DFT results

* ZrPtSe2Te2 (Cm): r2SCAN+D3(BJ) unit-cell edge length a 6.701 Å, b-axis length 3.872 Å, unit-cell parameter c 11.88 Å, density 7.535 g/cc, avg. NN distance r_NN 2.676 Å, average distance d_avg from Zr to the 6 nearest atoms 2.796 Å